First-principles data

Compound  Space group  Case  Functional  Remark  Result
LaErLi2Si2  P-3m1  -  PET-OMat-S (machine-learned potential)  without LO-TO splitting  highest Γ-point phonon frequency 454 cm^-1
RbAlAsH  P63mc  keeping the RbAlPH lattice  revTPSS  -  conduction-band effective mass 0.42 mₑ
Zr2Co3NiSi4  C222  -  DFT (PBEsol)  without LO-TO splitting  highest Γ-point phonon frequency 509 cm^-1
PtFe4Ni3  C2  -  PBEsol+DMFT  -  highest long-lived on-site d-electron moment in the paramagnetic (PM) phase 2.212 Bohr magnetons; largest instantaneous d-shell magnetic moment 2.582 Bohr magnetons
WNi7  Fm-3m  ε_[111] = +2.4%, uniaxial  HSE06 hybrid DFT  -  computed bandgap energy 0.00 eV
ordered Mg1.75Cd0.25Si  P-43m  under +2.25% shear between [110] and [001]  DFT-LDA  -  computed bandgap energy 0.00 eV
Na2LiCoH6  Fm-3m  -  DFT (PBEsol)  -  bulk modulus B 44 GPa
PtTiGeSi  P4mm  -  DFT-LDA  -  density of electronic states g(E) within roughly 0.2 eV on either side of the Fermi level 0.720 states/eV per atom; average band velocity magnitude at E_F 3.949 10⁵ m/s; G_VRH 49.57 GPa; Hill-averaged Young's modulus 135.1 GPa; elastic constant C11 175.7 GPa; elastic constant C12 159.7 GPa
Co2WGe2  I4/mmm  -  DFT (PBEsol)  -  V/N 13.2 Å^3/atom
Cu3NbSe4  I-42m  -  DFT-LDA  doubtful: the gap is so narrow that the bands may be inverted  orientationally averaged effective hole mass (harmonic average) 0.546 mₑ
Zr5Pt3  P-4m2  -  PET-MAD-S 1.6 (machine-learned potential)  -  formation energy per atom -0.74 eV/atom
ordered Mg0.5Cd0.5Se0.5Te0.5  R3m  -  PET-MAD-S 1.6 (machine-learned potential)  -  bulk modulus B 42 GPa
TiCo5  Cm  biaxially strained by +0.75% in the (010) plane  MACE-MPA-0 (machine-learned potential)  -  E_strained − E_unstrained 1.027 meV atom⁻¹; average in-plane stress (tensile positive) 1.938 GPa
MgK2SiTeSe3  Cm  -  DFT (PBEsol)  -  computed bandgap energy 2.16 eV
AgCuInGaSe4  I-4  +1% biaxial strain in the (100) plane  r2SCAN0  -  computed lowest direct bandgap 1.907 eV
Mn2Co4SiGe  P4/mmm  +2% biaxial strain in the (001) plane  MVS  -  net magnetic moment μ 1.31 Bohr magnetons per atom